At the HSE06 hybrid DFT level, the gold interstitial in m-HfO2 (net spin moment: 0 μB for charge +1, 1 μB for charge 0) (remark: one charge is never the lowest (negative U)) shows a mass-weighted displacement ΔQ between the charge states (+1/0) of 2.78 amu^½ Å and a largest displacement of an atom between the charge states (+1/0) of 0.22 Å.

At the HSE06 hybrid DFT level, a palladium-on-silicon substitution in alpha-quartz SiO2 (space group P3221) (net spin moment: 1 μB for charge +1, 2 μB for charge 0) (remark: the spin is unsure; a lower state was found) shows a mass-weighted displacement ΔQ between the charge states (+1/0) of 3.22 amu^½ Å and a largest displacement of an atom between the charge states (+1/0) of 0.27 Å.